| Crystal | Symmetry | System | Functional | Remark | Result |
|---|---|---|---|---|---|
| amorphous SiOCN network in which 11% of the atoms are hydrogen (simulation cell Si40O40N18C10H14) | - | reaction Si-N + H2S → Si-SH + H-N of one molecule with one Si-N bond, for cleavage of one representative 1.74 Å bond between the attacked Si, bound to 3 O and 1 N, and the leaving N, bridging 1 H and 2 Si at 107° and 139° to the bond | rev-vdW-DF2 on r²SCAN+rVV10 geometries | the same calculation in r2SCAN+rVV10 missed its lab check on reaction energies; the glass is a bond-switching model; the attacked bond doesn't fully break | energy of reaction from the separated gas molecule and glass, negative when energetically favored 1.40 eV |
| AlIr | No. 221 | Na diffusing by the vacancy mechanism, substitutional on the Al site, paired with V_Al | RPBE on r²SCAN geometries | not checked against measurements; may not be converged with the cell's size | impurity–vacancy binding energy (positive if attractive) -0.28 eV |
| parallel bilayer of CdI2-type ZnBr2 on GaSe in AbbA BcA stacking | - | bottom-up stacking notation, uppercase anions, strained into a commensurate 1×1 cell | rev-vdW-DF2 | not checked against measurements; sensitive to the choice of valence shells | d_int (distance between the layers' facing atomic planes) 3.252 Å |
| InAlP2 | P-4m2 | Bi on P's site, with the pure elements as reservoirs | r²SCAN with HSE06 band edges | not checked against measurements | formation energy with the Fermi level at midgap 1.77 eV; favoured charge state with the Fermi energy at the middle of the band gap 0.00 e |
| e + LaCl3(pyridine) → LaCl3⁻ + pyridine (dissociative attachment, gas phase) | - | py: pyridine | ωB97M-V//ωB97X-D3(BJ) | not checked against measurements | 0 K thermochemical threshold energy 0.03 eV |
| a single Ir adatom at a close-packed step of Ni(100) | - | - | transition-state theory on RPBE | the same calculation in r2SCAN+rVV10 missed its lab check on barriers; the adatom is metastable, as it's lower once it enters or rearranges the surface | step-edge diffusion hop rate per path along the lower side of the step at 25 °C 2300 s⁻¹; step-edge diffusion hop rate per path along the lower side of the step at 100 °C 160000 s⁻¹; step-edge diffusion hop rate per path along the lower side of the step at 250 °C 1.9e+07 s⁻¹; step-edge diffusion hop rate per path along the lower side of the step at 400 °C 2.7e+08 s⁻¹ |
| bixbyite In2O3 | Ia-3 | Mg on In's site next to a vacancy of In, on the In site with 6 O neighbours at a mean 2.18 Å and the In site with 6 O neighbours at a mean 2.19 Å, net spin 3 μB at charge +1 and 2 μB at charge 0 | HISS | the same atoms are lower as another defect; the host also self-traps holes; such values missed their lab check | vertical PL energy, valence band hole captured by the defect at q = 0 0.07 eV; vertical photoionization energy for hole emission from charge state +1 2.49 eV |
| β-Si3N4(0001) with 6.0 NH2 and 6.0 NH per nm² | - | band of the bend of NH bonded to Ru and Si (mixed with the bend of CH bonded to two C and Ru; the higher in wavenumber of 2 such; one mode per cell) at the reacting site after the step N-H* + Ru(EtCp)(dmpd) → N-Ru(EtCp)* + Hdmpd (dmpd = 2,4-dimethylpentadienyl), 1.5 nm² cell | r²SCAN+rVV10 | not checked against measurements; the product may have lower forms | infrared intensity per cell for polarization perpendicular to the surface 41 km/mol |
| Si–O bond cleavage in Si(GeH3)3-OH (a cluster model of SiGe) by F⁻ in aqueous solution | - | 1 M etchant, 3 more waters treated explicitly, associative channel | ωB97M-V/C-PCM//B3LYP-D4 | this method missed its lab check; the change with temperature is unreliable | log10 of the pseudo-first-order Eyring rate constant per bond in s⁻¹ at 80 °C and 1 mol/L etchant -0.9 |
| amorphous In-Ga-Zn oxide (In:Ga:Zn = 3:2:1) | - | In atom (bonded to 6 O; 3.54 Å from the defect) at an O vacancy (charge +2; the missing O was bonded to 2 In and 1 Ga; nearest metals Ga at 2.1 Å, In at 2.4 Å, In at 2.4 Å, In at 3.5 Å and Ga at 3.7 Å) | DFT-r2SCAN | not checked against measurements; a learned potential made the glass; without the cell's charged background, about 0.2 eV higher per unit of positive charge; with the core hole its sign may differ | ΔEB(In 1s, initial state) with respect to the pristine-film In average 0.19 eV; initial-state In 1s core-level binding energy shift relative to the same atom in the defect-free structure 0.28 eV |
| wurtzite GaN | P63mc | Ca on Ga's site next to Fe on Ga's site, charge 0, spin 2, about Cs symmetry, nucleus: Ca with 4 N at 2.21 to 2.28 Å, part of the defect, 3.15 Å from the atom with the most spin | r²SCAN on HSE06 geometries | the isotropic part lacks core polarization | isotropic hyperfine coupling constant a_iso of ⁴³Ca -0.64 MHz; anisotropic ⁴³Ca hyperfine constant b (A∥ = a + 2b) 0.22 MHz |
| aqueous-phase [Ni(H2O2)(O2)(H2O)4]+ | - | octahedral, quartet, ligand bound by 1 O and 1 OH, protonated at O and coordinated O; ligand, in any protonation state: peroxide | ωB97M-V/SMD//B3LYP-D4 with 12 explicit outer waters | a ligand is largely a radical, so the oxidation state is only formal | net IAO charge on the outer-sphere waters 0.43 e |
| SiHI2 adsorbed on Ni/Si-terminated NiSi(111) precovered with 1.3 iPr-amd per nm² | - | 1.54 nm² cell, iPr-amd: N,N'-diisopropylacetamidinate | rev-vdW-DF2 | - | shortest adsorbate-to-substrate Si–Ni bond distance 2.22 Å; minimum Si(ads)-Si(surf) bond distance 2.83 Å; maximum I-Si bond length within the adsorbate 2.59 Å; intramolecular Si–H bond length of the adsorbed species 1.50 Å |
| C | No. 227 | Na interstitial at the (111) ISF, in the q = +1 charge state | r²SCAN (VASP) | - | QTAIM charge of Na at the energetically most favorable site in the fault 0.7 e; closest sodium–carbon contact at the energetically preferred site inside the fault 1.800 Å; sodium Bader net charge away from the fault (bulk-like site) 0.7 e; distance from Na to its nearest C neighbor in the bulk-like region far from the fault 1.733 Å |
| amorphous HfOF2 | - | reaction Hf* + 4 F* + Zn(C2H5)2(g) → Hf vacancy + HfF3(C2H5)(g) + ZnF(C2H5)(g) at a top Hf atom (originally bonded to 6 F), surface unit cell of 1.39 nm² | ωB97M-V//r²SCAN+rVV10 | r2SCAN+rVV10 missed its lab check on which materials etch; one site of one small amorphous model | ΔE_rxn per atom removed (overall reaction) 4.10 eV |
| adsorbate-free rutile-type SnO2(110) | - | ordered monolayer of the thiol C11H22S (R-SH → RS* + H*, R = undec-10-enyl, H* on a surface anion), coverage 2.33 molecules nm⁻², 1 per surface cell | BEEF-vdW on rev-vdW-DF2 geometries | not checked against measurements; sensitive to the slab's thickness | reaction energy per molecule relative to the uncoated surface and gas-phase molecules (negative = favorable) -2.18 eV |
| Si2Ti | No. 63 | Sn interstitial | RPBE on r²SCAN geometries | not checked against measurements; it pushes an atom of Si off its site | solution energy of Sn relative to bulk Sn 5.64 eV |
| GaF3(01-12) with one added GaF3 unit | - | reaction Ga* + 3 F* + Si(CH3)3(OCH3)(g) → GaF2(OCH3)(g) + SiF(CH3)3(g) at the added Ga atom (originally bonded to 6 F), 2.01 nm² cell | RPBE//r²SCAN+rVV10 | r2SCAN+rVV10 missed its lab check on which materials etch | ΔE_rxn per atom removed (overall reaction) 0.58 eV |
| BN | No. 216 | N-on-B antisite defect, charge -1, spin 1/2, about Cs symmetry, nucleus: N with 2 N at 1.43 Å, part of the defect, 1.9 Å from the atom with the most spin | r²SCAN on HSE06 geometries | in a test radical the isotropic part was over 25% off the all-electron value | ¹⁴N Fermi contact hyperfine constant 297 MHz; nitrogen-14 anisotropic hyperfine parameter (A∥ − a)/2 19.0 MHz |
| bare silicon (001) surface with a 2×1 reconstruction | - | band of the antisymmetric Ge-H stretch of GeH2 bonded to two Ge (mixed with the Ge-H stretch of GeH2 bonded to Ge; one mode per cell) at the reacting site after the step Ge2H6(g) → Ge2H5* + H* (at the two atoms of one dimer (bare Ge and bare Ge)), 2.4 nm² supercell | rev-vdW-DF2 | not checked against measurements; the product may have lower forms | infrared intensity per cell for polarization perpendicular to the surface 0.1 km/mol |
| shorted metal-ferroelectric-metal structure of Pca2_1 Hf0.5Zr0.5O2(001) with Ti-terminated TiN(111) as top and bottom electrodes | - | 8 cation planes thick, ordered alloy, rock-salt TiN strained to fit the film, single domain, polarization counted from cubic fluorite, with Si in place of all the outermost cations at its top interface, polarized away from the top interface, planes counted from the interface that the polarization points away from | r²SCAN+rVV10 | not checked against measurements; an interface reacted; the film became distorted at an interface | out-of-plane polar offset Δz(cation–anion) at cation plane 2 0.17 Å; out-of-plane polar offset Δz(cation–anion) at cation plane 3 0.22 Å; out-of-plane polar offset Δz(cation–anion) at cation plane 4 0.24 Å; out-of-plane polar offset Δz(cation–anion) at cation plane 5 0.24 Å; out-of-plane polar offset Δz(cation–anion) at cation plane 6 0.24 Å; out-of-plane polar offset Δz(cation–anion) at cation plane 7 0.16 Å |
| HfO2 + 6.25 at.% Ca + 12.5 at.% Nb (cation basis), orthorhombic Pbca, antipolar | - | relaxed lattice parameters and positions (zero stress), one Hf26Nb4Ca2O64 SQS, no configurational averaging | r²SCAN+rVV10 | - | effective coordination number around Nb 6.4; average length of bonds to Nb 2.043 Å; effective coordination number around Hf 6.8; average length of bonds to Hf 2.131 Å; effective coordination number around Ca 6.7; average length of bonds to Ca 2.290 Å |
| loss of one H atom from adsorbed C2H5 to the Hf/N-terminated HfN(100) surface, leaving C2H4* and H* | - | - | optB88-vdW//rev-vdW-DF2 | the same calculation in rev-vdW-DF2 missed its lab check | intrinsic activation energy of the surface step, from the adsorbed reactant 1.09 eV |
| cubic BN (F-43m) with Cd on 1.56% of the B sites (1.3×10²¹ cm⁻³) | - | periodic array of neutral dopants, at the undoped r2SCAN lattice, no spin-orbit coupling | DFT-r2SCAN | not checked against measurements | ratio of doped to undoped valence-band velocity, folding-corrected, at the level for one hole per dopant 0.88; surviving spectral weight of the unfolded band (VB, at the energy for 1 hole/dopant) 75 %; share of the band on Cd in the valence band at the level that one hole per dopant would reach 2.3 %; share of the band on the replaced atom before doping, valence band, at the level that one hole per dopant would reach 0.2 % |